DFT results

| crystal | symmetry | case | method | surface energy [J m⁻²] | experiment |
|---|---|---|---|---|---|
| rocksalt TiC(001) slab | #225 | thickness t = 8.6 Å | PBE | 1.66 | TiC (Fm-3m): mean surface energy = 1.19 J/m² (polycrystal) |